Computed values

According to r2SCAN on HSE06 geometries, Cd on Ga's site next to Zn on Ga's site in wurtzite GaN (P63mc) (charge -1, spin 1/2, about C1 symmetry, nucleus: N with 3 Ga at 1.92 to 1.93 Å and 1 Zn at 2.02 Å, 3.07 Å from the atom with the most spin) (remark: in a test radical the isotropic part was over 25% off the all-electron value) has an isotropic ¹⁴N hyperfine coupling a of 14.5 MHz and an axial ¹⁴N hyperfine coupling b (A∥ = a + 2b) of 6.57 MHz.
At the PBEsol on HSE06 geometries level, Cr on B's site in BN (F-43m) (charge -2, spin 5/2, about Td symmetry, nucleus: N with 4 B at 1.56 to 1.57 Å, 4.69 Å from the atom with the most spin, mean of 4 alike) shows an isotropic ¹⁴N hyperfine coupling a of 1.13 MHz, an axial ¹⁴N hyperfine coupling b (A∥ = a + 2b) of 0.04 MHz, a quadrupole coupling eQVzz/h of ¹⁴N of 0.05 MHz and a net spin on the atom (in its Voronoi cell) of 0.003 electrons.